Computed values

Formula  Space group  System  Method  Remark  Result  experimental value
aluminum oxide (Al2O3)  -  diffusion of interstitial potassium, corundum, +1 charge state  RPA+ on HSE06's orbitals  this method missed its lab check  energy barrier for diffusion within the (0 0 1) plane 2.74 eV  -
ZrSiO4  -  diffusion of interstitial iron, zircon-type, +3 charge state, unpaired electrons: 5  HSE06  this method missed its lab check  barrier height for migration in the [0 0 1] direction 0.38 eV  -
hafnium oxide (HfO2)  Pca2_1, #29  diffusion of interstitial titanium, polar orthorhombic, +4 charge state  r2SCAN  -  ΔE_m ([0 0 1] direction) 2.52 eV; upper limit of the migration energy within the (0 1 0) plane 3.26 eV; upper-bound migration barrier for 3D percolation 3.67 eV  -
C  Fd-3m, #227  diffusion of interstitial beryllium, diamond-cubic, +2 charge state  HSE06  -  E_mig for 3D diffusion 1.41 eV  -
SiC  -  diffusion of interstitial arsenic, 4H, +3 charge state  r2SCAN  this method missed its lab check  energy barrier for diffusion within the (0 0 1) plane 2.30 eV  -
Sr3P6O6N8  P-3, #147  migration of the strontium vacancy, ion charge: 2, path: the easiest  r2SCAN on a learned potential's paths  -  migration barrier 2.41 eV  -
BaGe4O9  P321  Ba migration by the interstitial mechanism, charge: 2, path: the easiest  r2SCAN on a learned potential's paths  -  migration barrier 0.92 eV  -
strontium chloride (SrCl2)  -  migration of the chlorine vacancy, fluorite-type, +1 charge state  HSE06  -  1NN hop barrier (d = 3.50 Å) 0.19 eV  -
GeO2  P4_2/mnm, #136  diffusion of interstitial cobalt, rutile, +3 charge state  r2SCAN  At the highest saddle the closed shell isn't the lowest electronic state; If the spin changes on the way, to 4 unpaired electrons, the barrier in r2SCAN in the smaller cell could be as low as 1.75 eV; If the spin changes on the way, to 2 unpaired electrons, the barrier in r2SCAN could be as low as 1.59 eV; If the spin changes on the way, to 2 unpaired electrons, the barrier in HSE06 could be as low as 1.46 eV  ΔE_m ([1 -1 0] direction) 3.00 eV; upper-bound migration barrier for 3D percolation 3.09 eV  -
SiGe  -  Li migration by the interstitial mechanism, ordered zinc-blende, charge +1  RPA+ on HSE06's orbitals  -  barrier to long-range migration in 3D 0.57 eV  -
GaN  -  Si migration by the interstitial mechanism, wurtzite, charge +4  RPA+ on HSE06's orbitals  In r2SCAN another form that isn't compact lies up to 0.1 eV below the one that the barrier counts from; this method missed its lab check  energy barrier for diffusion within the (0 0 1) plane 2.01 eV  -
gallium phosphide (GaP)  F-43m, #216  diffusion of interstitial palladium, zinc-blende, neutral  HSE06  -  E_mig for 3D diffusion 0.41 eV  -
titanium oxide (TiO2)  P4_2/mnm, #136  v_O-mediated S_O diffusion, rutile, +2 charge state  r2SCAN  -  migration energy barrier E_m parallel to the (0 0 1) plane 1.60 eV; max. E_TS over solute jumps 0.26 eV; upper-bound migration barrier for 3D percolation 1.71 eV  -
beryllium arsenide (BeAs2)  C2/c, #15  migration of the beryllium vacancy, path: the easiest  HSE06 on a learned potential's paths  -  migration barrier 1.79 eV  -
BN  P63/mmc  P migration by the vacancy mechanism, hexagonal, on N's site, paired with a vacancy of N, charge +1  HSE06  -  migration energy barrier E_m parallel to the (0 0 1) plane 5.49 eV; max. E_TS over solute jumps 4.90 eV  -
zirconium oxide (ZrO2)  -  migration of the zirconium vacancy, monoclinic, -4 charge state  RPA+ on HSE06's orbitals  not checked against measurements  2NN hop barrier (d = 3.44 Å) 2.95 eV  -
yttrium aluminum oxide (Y3Al5O12)  -  diffusion of interstitial nitrogen, garnet, +3 charge state  RPA+ on r2SCAN's orbitals  this method missed its lab check  barrier to long-range migration in 3D 0.97 eV  -
In2O3  Ia-3  Co migration by the interstitial mechanism, bixbyite, charge +2, unpaired electrons: 3  HSE06  -  E_mig for 3D diffusion 0.79 eV  -
lanthanum nickel aluminum sulfide (La3NiAlS7)  P6_3, #173  migration of the nickel vacancy, ion charge: 2, path: the easiest  r2SCAN on a learned potential's paths  -  migration barrier 0.82 eV  -
Pt  Fm-3m  Au migration by the vacancy mechanism, fcc, on Pt's site, paired with a vacancy of Pt  r2SCAN  -  E_mig for 3D diffusion 1.16 eV; max. E_TS over solute jumps 0.70 eV; diffusion activation energy 1.74 eV; vacancy formation energy (E_vf) 0.58 eV; E_b (solute–vacancy, positive = attractive) 0.00 eV  Pt (Fm-3m): activation energy of diffusion = 252 kJ/mol, or 2.61 eV (for Au, dilute)
A15 Nb3Te  -  migration of the niobium vacancy, path: the easiest  r2SCAN on a learned potential's paths  -  migration barrier 1.89 eV  -
lanthanum oxide (La2O3)  P-3m1, #164  diffusion of interstitial tungsten, hexagonal, +6 charge state  r2SCAN  -  migration energy barrier E_m parallel to the (0 0 1) plane 1.96 eV; upper-bound migration barrier for 3D percolation 2.83 eV  -
calcium fluoride (CaF2)  Fm-3m, #225  v_Ca-mediated Ga_Ca diffusion, fluorite-type, -1 charge state  HSE06  -  E_mig for 3D diffusion 1.63 eV  -
magnesium oxide (MgO)  -  diffusion of interstitial sulfur, rock-salt, neutral  RPA+ on HSE06's orbitals  In earlier runs, with structures that HSE06 relaxed itself, its barrier was 1.36 eV, so r2SCAN's may not suit this or the later methods; this method missed its lab check  barrier to long-range migration in 3D 1.18 eV  -